First-principles data

Task: estimate the DFT-r2SCAN result for CeAg2O3 (C2/m).
Answer: bulk modulus B0 90 GPa

Task: estimate the DFT-r2SCAN result for Ba4Sb3O10 (Cm).
Answer: net magnetization 0.0 μB/atom

Q: What does DFT-r2SCAN give for Sc2HfSiO4(AsO4)2 (Imma)?
A: The G is 86 GPa and the Young's modulus (Y) is 222 GPa.

Task: estimate the r2SCAN+rVV10 result for Zr2Ta2SnC3Sb (P3m1).
Answer: crystallographic density Dx 9.40 g/cm^3, energy above the convex hull of competing phases 109 meV per atom, energy of cohesion 7.08 eV per atom and electronic density of states at the Fermi level N(EF) 0.34 per eV per atom

Q: What does HSE06+D3 give for CdI2 (Ibam)?
A: The net magnetization is 0.0 μB/atom.

Task: estimate the DFT-r2SCAN result for the (0001) surface of Ca3Hf5C5O3 (R3m).
Answer: specific surface energy 1.6 J/m²

Q: What does r2SCAN+rVV10 give for ordered TaPtIn0.75Ga0.25 (P-43m)?
A: The calculated minimum direct band gap is 1.21 eV.

Q: What does DFT-r2SCAN give for NiIrSi4 (Aea2)?
A: The E_form is -0.4 eV per atom.

Task: estimate the DFT-HSE06 result for ordered Ge0.5Si1.5HBr (Pm).
Answer: calculated minimum direct band gap 2.45 eV and calculated band gap including spin-orbit coupling 2.25 eV

Task: estimate the DFT-HSE06 result for magnesium telluride (P3m1).
Answer: calculated band gap Eg 3.1 eV
As measured, MgTe (zincblende, F-43m) has a band gap of 3.4 eV (direct, low temperature).

Q: What does r2SCAN+rVV10 give for ZnGaAlTeSe3 (P1)?
A: The crystallographic density Dx is 4.92 g/cm^3, the energy above the convex hull of competing phases is 29 meV per atom and the energy of cohesion is 3.49 eV per atom.

Task: estimate the DFT-HSE06 result for Cu3ZnInSnO6 (C2).
Answer: net magnetization 0.0 μB/atom

Q: What does DFT-HSE06 give for Cs6WO4TeF2 (F-43m)?
A: The calculated band gap Eg is 2.7 eV.

Task: estimate the DFT-r2SCAN result for Ni15O14 (C2/m).
Answer: net magnetization 0.0 μB/atom

Task: estimate the r2SCAN+rVV10 result for YCuTe2 (P3m1).
Answer: crystallographic density Dx 6.09 g/cm^3, energy above the convex hull of competing phases 30 meV per atom and energy of cohesion 4.40 eV per atom

Task: estimate the DFT-r2SCAN result for LaCoGa (C2/m).
Answer: G 32 GPa and Young's modulus (Y) 82 GPa

Task: estimate the DFT-HSE06 result for Ca4CdO5 (I4/m).
Answer: net magnetization 0.0 μB/atom

Q: What does DFT-r2SCAN give for Sc2Rh3Al9 (C2/c)?
A: The bulk modulus B0 is 133 GPa.

Task: estimate the r2SCAN+rVV10 result for BiGeTe3 (P-31m).
Answer: bulk modulus B0 24 GPa

Q: What does DFT-r2SCAN give for TiBeGa (P63/mmc)?
A: The net magnetization is 0.0 μB/atom.

Task: estimate the DFT-r2SCAN result for TaMoSe2S2 (P2/c).
Answer: cell volume per atom 21 Å³/atom

Task: estimate the DFT-r2SCAN result for Rb2Mg3Mo6O16 (P-3m1).
Answer: crystallographic density Dx 5.24 g/cm^3, energy above the convex hull of competing phases 74 meV per atom and energy of cohesion 5.45 eV per atom

Task: estimate the DFT-r2SCAN result for Y4ON3 (Pm-3m).
Answer: G 125 GPa and Young's modulus (Y) 302 GPa

Task: estimate the DFT-r2SCAN result for MnNi2InN (P-3m1).
Answer: E_form -0.2 eV per atom

Task: estimate the SCAN result for LuPaO4 (C2/m).
Answer: net magnetization 0.0 μB/atom

Q: What does DFT-PBEsol give for the (11-1) surface of Ta35WN18 (Cm)?
A: The specific surface energy is 3.1 J/m².

Q: What does r2SCAN+U give for TiV19O20 (I4)?
A: The cell volume per atom is 10 Å³/atom.

Task: estimate the DFT-r2SCAN result for the (116) surface of DyCo2B2 (I4/mmm) (no spin).
Answer: work function φ 3.7 eV

Task: estimate the DFT-r2SCAN result for Ti5N7 (P4/mmm).
Answer: area-weighted mean surface energy from the Wulff construction 0.85 J/m², surface area fraction of the dominant form on the equilibrium crystal shape 53 %, Wulff shape flatness 2.5, elongation ratio of the Wulff shape 1, Wulff shape sphericity Ψ 0.75 and energy of formation of a 5 nm nanocrystal -1.468 eV per atom

Q: What does r2SCAN+rVV10 give for Pb2MoO4(SO4) (I-4)?
A: The calculated band gap Eg is 3.2 eV.

Q: What does DFT-r2SCAN give for Nb4Al(115) surface (Fmmm)?
A: The work function φ is 4.4 eV.

Task: estimate the DFT-r2SCAN result for Ni3InSnS2 (R-3m) (remark: the magnetic order is undecided).
Answer: maximum local magnetic moment 0.07 μ_B, magnetisation μ0M 0.03 T, magnitude of the spin polarization at the Fermi level 8 % and magnetic energy difference ΔE = E_other − EFM (lowest-energy other order) 0.0 meV per magnetic atom